Simulation summary

| Crystal | System | Functional | Remark | Segregation energy at the most stable site, relative to a substitutional site in bulk NiAl (negative = favorable segregation) [eV] |
|---|---|---|---|---|
| substitutional W on the Al site at the Σ3 (112)[1-10] symmetric tilt grain boundary of CsCl-type NiAl | solute coverage of one atom per 0.80 nm² | DFT-r2SCAN | not checked against measurements | -0.15 |